Computed values

| compound | case | theory | remark | mean bond length of OH bound to 2 cations (at the polarization's negative face) [Å] | mean Bader charge of OH bound to 2 cations (at the polarization's negative face) [e] | mean Bader charge of H2O bound to no cations (at the polarization's negative face) [e] | mean bond length of H2O bound to 1 cation (at the polarization's negative face) [Å] | mean Bader charge of H2O bound to 1 cation (at the polarization's negative face) [e] |
|---|---|---|---|---|---|---|---|---|
| a free-standing (111) film of 8 cation layers cut from polar orthorhombic (Pca21) Hf0.5Zr0.5O2 | polar axis c, Hf and Zr in alternate planes, with 4 H2O taken up on each face and 1 × (H⁺ taken off on the positive face and H⁺ added on the negative face) per 45 Å² cell | r²SCAN+rVV10 | not checked against measurements | 2.21 | -0.70 | -0.02 | 2.32 | 0.01 |